Calculated properties

Calculations on an As vacancy near the interface of Al2O3 on cation-terminated In0.5Ga0.5As(001) (d = 2.0 Å into In0.5Ga0.5As, measured from interface 1 (Al2O3 on the upper, cation-terminated (001) face of In0.5Ga0.5As)) with TASK (remark: one site in one model; a metastable level in HSE06; includes a wider rearrangement of the stack; the same calculation in HSE06 missed its lab check) yield a trap energy ET − EV for the +1/0 transition, with respect to the In0.5Ga0.5As valence band of 0.54 eV and a trap energy ET − EV for the 0/-1 transition, with respect to the In0.5Ga0.5As valence band of 0.53 eV. With r²SCAN, we obtain for interstitial H near the interface of pseudomorphic In0.5Ga0.5As on InP(001) (3.1 Å into the In0.5Ga0.5As from interface 1, bonded to 1 As at charge +1, bonded to 1 Ga at charge -1) (remark: one site in one model; one charge is only metastable; the same calculation in HSE06 missed its lab check) a trap energy ET − EV for the +1/0 transition, with respect to the In0.5Ga0.5As valence band of 0.82 eV, a trap energy ET − EV for the +1/-1 transition, with respect to the In0.5Ga0.5As valence band of 0.52 eV and a trap energy ET − EV for the 0/-1 transition, with respect to the In0.5Ga0.5As valence band of 0.21 eV. With TASK, we obtain for an As vacancy near the interface of pseudomorphic In0.5Al0.5As on In0.5Ga0.5As(001) (depth in In0.5Ga0.5As = 3.7 Å relative to interface 1, first-shell neighbours 2×Ga, 2×In) (remark: one site in one model; not converged with the cell's size; the same calculation in HSE06 missed its lab check) a trap energy ET − EV for the +1/-1 transition, with respect to the In0.5Ga0.5As valence band of 0.70 eV.